Formula & Space group & Case & Functional & Remark & Isotropic component of the germanium-73 hyperfine tensor [MHz] & Anisotropic ⁷³Ge hyperfine coupling constant b (A∥ = a + 2b) [MHz] \\
\hline
diamond-cubic Ge & Fd-3m & C on Ge's site next to N on Ge's site, at the measured lattice, charge -2, spin 1/2, about C1 symmetry, nucleus: Ge with 4 Ge at 2.45 to 2.53 Å, 2.53 Å from the atom with the most spin & DD-PBE0 on HSE06 geometries & probably depends on the cell's size; rough, as it's sensitive to the k-mesh; the isotropic part lacks core polarization & -20.0 & -2.99 \\
zinc-blende SiGe & F-43m & Hg on Si's site, an ordered alloy, charge 0, spin 1, about C3v symmetry, nucleus: Ge with 3 Si at 2.36 to 2.39 Å and 1 Hg at 2.59 Å, with the most spin, mean of 3 alike & HSE06 & the ground state is unsure; the isotropic part lacks core polarization & -12.8 & -6.55 \\